With LDA, we obtain for AlB3N3P (Cm) a density of states within about 0.4 eV of the Fermi level of 0.117 states/eV per atom.
Calculations on Fe2PtPd (Pmm2) (on the lattice of Fe2PtNi) with LDA yield a density of states within about 0.4 eV of the Fermi level of 0.897 states/eV per atom, a spin polarisation near the Fermi level of -22.34 % and a largest spin moment on one atom of 2.895 μB.
Calculations on SnTiSe4 (Pmn21) with r²SCAN yield a density of states within about 0.4 eV of the Fermi level of 0.304 states/eV per atom.
Calculations on α-titanium aluminium carbide 312 (ε_biax = -3% in the (0001) plane) with r²SCAN (remark: doubtful: the average over energy may be far from the value at the Fermi level itself, and can even change the other way) yield a density of states within about 0.4 eV of the Fermi level of 0.318 states/eV per atom.
When WS2 (P63/mmc) is measured, the Young's modulus is 302.4 GPa (monolayer). With LDA, we obtain for tungsten(IV) sulfide (WS2) (Pa-3) a density of states within about 0.4 eV of the Fermi level of 0.977 states/eV per atom, an energy relative to the R3m structure of 650.5 meV/atom, a shear modulus (Hill average) of 60.82 GPa, a Young's modulus (Hill average) of 163.8 GPa, a Poisson's ratio (Hill average) of 0.347 and a longitudinal speed of sound in a polycrystal of 5.549 km/s.
Calculations on RuZrSr2O6 (I4/m) with MS2 yield a density of states within about 0.4 eV of the Fermi level of 0.232 states/eV per atom, a spin polarisation near the Fermi level of -95.42 % and a largest spin moment on one atom of 1.427 μB.
With GGA-PBEsol, we obtain for Sn6As3I2Cl (C2/m) (at 1.5 GPa) a density of states within about 0.4 eV of the Fermi level of 0.160 states/eV per atom.
Experiment gives Mn3O4 (hausmannite, I41/amd) an ordered moment of 3.17 μB (for Mn, 29 K, octahedral B' site). With GGA-PBE, we obtain for manganomanganic oxide (Mn3O4) (F-43m) a density of states within about 0.4 eV of the Fermi level of 0.611 states/eV per atom, a spin polarisation near the Fermi level of 80.15 % and a largest spin moment on one atom of 4.278 μB.
Calculations on VTi2TaO8 (Pmmm) (cell parameters taken from TaTi2NbO8) with BLYP yield a density of states within about 0.4 eV of the Fermi level of 0.402 states/eV per atom, a spin polarisation near the Fermi level of 66.49 % and a largest spin moment on one atom of 1.519 μB.
Calculations on Ni2Co2RuSi10 (R3m) (ε_biax = +2.4% in the (0001) plane) with GGA-PBEsol yield a density of states within about 0.4 eV of the Fermi level of 0.324 states/eV per atom, an energy relative to the unstrained cell of 11.58 meV/atom and a mean in-plane stress, positive in tension of 6.133 GPa.
With GGA-PBEsol, we obtain for Sn3MoS8 (R-3m) (ε_biax = -3.6% in the (11-20) plane) (remark: doubtful: differences from other cells or methods may come from unequal k-meshes, smearings or other settings) a density of states within about 0.4 eV of the Fermi level of 0.460 states/eV per atom, a spin polarisation near the Fermi level of 10.53 % and a largest spin moment on one atom of 0.394 μB.
Calculations on BiIn3Pd8 (P-6m2) with GGA-PBEsol yield a density of states within about 0.4 eV of the Fermi level of 0.454 states/eV per atom.
With r²SCAN, we obtain for Nb2MoO6 (P42/mnm) (-2.25% uniaxial strain along [001]) a density of states within about 0.4 eV of the Fermi level of 0.348 states/eV per atom, an energy relative to the unstrained cell of 5.681 meV/atom and a uniaxial stress, positive in tension of -7.219 GPa.
Calculations on TiCrN2 (P-3m1) with GGA-PBEsol yield a density of states within about 0.4 eV of the Fermi level of 0.613 states/eV per atom, a spin polarisation near the Fermi level of 33.04 % and a largest spin moment on one atom of 2.282 μB.
With revPBE, we obtain for La4Rh3 (I-43d) a density of states within about 0.4 eV of the Fermi level of 0.580 states/eV per atom.
Calculations on Td-tungsten(IV) telluride (ε_biax = -3.6% in the (001) plane) with LDA yield a density of states within about 0.4 eV of the Fermi level of 0.262 states/eV per atom.
With GGA-PBE, we obtain for TaNBr (P-3m1) (+4.5% biaxial strain in the (0001) plane) a density of states within about 0.4 eV of the Fermi level of 0.546 states/eV per atom.
Calculations on NbSi5C3Ge3 (P3m1) (ε_biax = +1.2% in the (0001) plane) with GGA-PBE yield a density of states within about 0.4 eV of the Fermi level of 0.281 states/eV per atom, an energy relative to the unstrained cell of 1.412 meV/atom and a mean in-plane stress, positive in tension of 1.573 GPa.
Calculations on trimolybdenum phosphide (Mo3P) (I-42m) with GGA-PBE yield a density of states within about 0.4 eV of the Fermi level of 0.700 states/eV per atom.
Calculations on NbMnFe4 (P-6m2) with GGA-PBEsol (remark: doubtful: the average over energy may be far from the value at the Fermi level itself, and can even change the other way) yield a density of states within about 0.4 eV of the Fermi level of 1.280 states/eV per atom.
With GGA-PBEsol, we obtain for Sn2TiZrS8 (P2/m) a density of states within about 0.4 eV of the Fermi level of 0.164 states/eV per atom.
With GGA-PBE, we obtain for Ru11Co (Pmm2) a density of states within about 0.4 eV of the Fermi level of 0.935 states/eV per atom and a spin polarisation near the Fermi level of -0.06 %.
With LDA, we obtain for Ta4SSe7 (P3m1) (remark: doubtful) a density of states within about 0.4 eV of the Fermi level of 0.639 states/eV per atom.
With GGA-PBE, we obtain for Fe4MnV (P63mc) (remark: doubtful) a density of states within about 0.4 eV of the Fermi level of 1.172 states/eV per atom, a spin polarisation near the Fermi level of -13.36 % and a largest spin moment on one atom of 3.376 μB.
With GGA-PBEsol, we obtain for VTiO4 (Pnc2) (ε = -3% along [001], all other strain components zero) a density of states within about 0.4 eV of the Fermi level of 0.417 states/eV per atom, a spin polarisation near the Fermi level of 90.40 %, a largest spin moment on one atom of 0.929 μB, an energy relative to the unstrained cell of 11.13 meV/atom and a uniaxial stress, positive in tension of -11.78 GPa.
Calculations on MoNbTi2O8 (C2/m) (at 4 GPa) with optB88-vdW yield a density of states within about 0.4 eV of the Fermi level of 0.417 states/eV per atom, a spin polarisation near the Fermi level of 23.05 % and a largest spin moment on one atom of 1.242 μB.
Calculations on Au3Cu5Sn8 (Pm) with LDA+SOC yield a density of states within about 0.4 eV of the Fermi level of 0.329 states/eV per atom.
Calculations on ZnMg14Sb (P-6m2) with optB88-vdW yield a density of states within about 0.4 eV of the Fermi level of 0.396 states/eV per atom.
Calculations on Ni4GeSi3 (Cmc21) (cell parameters taken from Pt4GeSi3) with GGA-PBEsol yield a density of states within about 0.4 eV of the Fermi level of 0.405 states/eV per atom.
With LDA, we obtain for cobalt monoaluminide (CoAl) (R-3m) ((10-11)-layered antiferromagnetic order) a density of states within about 0.4 eV of the Fermi level of 1.114 states/eV per atom and a largest spin moment on one atom of 0.000 μB.
Calculations on Fe4Ru4La3B6 (Fmm2) (sheared by +4.5% between the [010] and [100] axes) with GGA-PBEsol yield a density of states within about 0.4 eV of the Fermi level of 0.754 states/eV per atom, a spin polarisation near the Fermi level of -24.97 %, a largest spin moment on one atom of 1.438 μB, an energy relative to the unstrained cell of 5.845 meV/atom and a shear stress of 3.258 GPa.
Calculations on Ru5Si3 (Pbam) with GGA-PBE yield a density of states within about 0.4 eV of the Fermi level of 0.705 states/eV per atom.